Task: estimate the DFT (PBE) result for the (001) facet of face-centered cubic Co (5.3 Å thick layer).
Answer: net moment 1.80 μB/atom